DFT results

orthorhombic antipolar ZrO₂ (space group No. 61, Pbca) containing aluminum on 6.25% of its cation sites and charge-balancing oxygen vacancies on 1.56% of its O sites, unstressed, disorder represented by a single Zr₃₀Al₂O₆₃ quasirandom cell / r2SCAN+rVV10 (remark: not checked against measurements) / calculated band gap (counting any defect levels) 4.13 eV
rutile TiO₂ codoped with 1 Lu_Ti and 1 Ta_Ti per 8 f.u., most stable of the configurations tested, unstressed, monoclinic Cm / HSE06 on r2SCAN+rVV10 geometries (remark: not checked against measurements; 4f levels left out) / calculated band gap 3.59 eV
tetragonal (P42/nmc) Hf0.5Zr0.5O2 with Si on 6.25% of the cation sites, clamped to the polar phase's (111) plane at +3% biaxial strain, in its own lowest orientation, one quasi-random Hf15Zr15Si2O64 cell / HSE06 on r2SCAN+rVV10 geometries (remark: not checked against measurements; the tetragonal cell is distorted, and is tetragonal only on average) / calculated band gap (counting any defect levels) 5.74 eV
bismuth-doped ZrO₂ in the polar Pca2_1 phase, Bi on 18.8% of cation sites with compensating V_O on 4.69% of O sites, unstressed, disorder represented by a single Zr₂₆Bi₆O₆₁ quasirandom cell / HSE06 on r2SCAN+rVV10 geometries (remark: not checked against measurements; a more distorted form of the stress-free polar phase is lower) / calculated band gap (counting any defect levels) 3.58 eV
rutile TiO₂ codoped with 1 Be_Ti and 2 Ta_Ti per 16 f.u., most stable of the configurations tested, unstressed, monoclinic Cm / LDA (remark: not checked against measurements; the rutile cell is partly reconstructed; the rutile cell can't hold a distortion that may lower it) / calculated band gap 1.97 eV
Gd-substituted wurtzite GaN (8.33% cation-site substitution), +2% biaxially strained (0001) film, disorder represented by a single Ga₄₄Gd₄N₄₈ SQS, concerted polarization flip through the flat-layered hexagonal structure / HSE06 on r2SCAN+rVV10 geometries (remark: 4f levels left out) / calculated band gap (at the transition state) 2.72 eV
the 180° domain wall on (010) in polar orthorhombic (Pca21) HfO2, with the tetragonal pattern reversed and the polar layers in register, which is locally Pbca, strained across the polar axis by 0% along a and -1.5% along b / r2SCAN+rVV10 (remark: not checked against measurements) / calculated band gap (of a single domain, on the supercell's k-mesh) 4.99 eV / calculated band gap (with the walls, on the supercell's k-mesh) 4.92 eV / valence band edge relative to a single domain's -0.01 eV / conduction band edge relative to a single domain's -0.09 eV
planar-constrained hexagonal h-Al₀.₆₇Sc₀.₃₃N with 8.33% of the cations replaced by Ga, epitaxially strained to the (0001) plane of the wurtzite phase at +1% biaxial strain, single Al₂₈Sc₁₆Ga₄N₄₈ SQS / HSE06 on r2SCAN+rVV10 geometries (remark: this method missed its lab check) / calculated band gap (counting any defect levels) 2.65 eV
polar orthorhombic (Pca21) HfO2 with uncompensated vacancies on 3.12% of the O sites, (001) film at 0% biaxial strain, Hf32O62 cell, lowest unconstrained path found for polarization reversal in 32 formula units / HSE06 on r2SCAN+rVV10 geometries / calculated band gap (at the transition state) 2.18 eV
stack of 5 WSe₂ monolayers arranged as AbA BcB AbA BaB AbA, stacking listed bottom to top, anions in uppercase / rev-vdW-DF2 with spin-orbit coupling (remark: not checked against measurements) / calculated band gap 0.93 eV
polar orthorhombic (Pca21) Hf0.5Zr0.5O2 with Ge on 6.25% of the cation sites, (001) film at +1% biaxial strain, one quasi-random Hf15Zr15Ge2O64 cell / HSE06 on r2SCAN+rVV10 geometries (remark: not checked against measurements) / calculated band gap (counting any defect levels) 5.59 eV
bulk GaN in the wurtzite structure, stress tensor σ = 0 / LDA on r2SCAN+rVV10 geometries (remark: not checked against measurements) / calculated band gap 1.96 eV
planar-constrained hexagonal h-Ga₀.₇₅Sc₀.₂₅N with 12.5% of the cations replaced by Lu, unstressed, disorder represented by a single Ga₃₀Sc₁₂Lu₆N₄₈ quasirandom cell / PBEsol (remark: the same calculation in HSE06 missed its lab check) / calculated band gap (counting any defect levels) 1.40 eV
antipolar orthorhombic (Pbca) Hf0.5Zr0.5O2 with Si on 9.38% of the cation sites, stress-free, one quasi-random Zr15Hf14Si3O64 cell / r²SCAN (remark: not checked against measurements) / calculated band gap (counting any defect levels) 4.08 eV
α-PbO₂-type TiO₂ supercell (8 formula units) containing 1 Si on the Ti sublattice, stress-free C2 structure / HSE06 on r2SCAN+rVV10 geometries (remark: not checked against measurements; the α-PbO2-type cell's phonons weren't tested) / calculated band gap 3.98 eV
bilayer of α-In2Se3-type In2S3 (fourfold side down) in AbBcA CaAbC stacking, stacking listed bottom to top, anions in uppercase / HSE06 on r2SCAN+rVV10 geometries (remark: not checked against measurements; a layer's own planes slip at some shifts, so it may keep its form only by symmetry) / calculated band gap 0.41 eV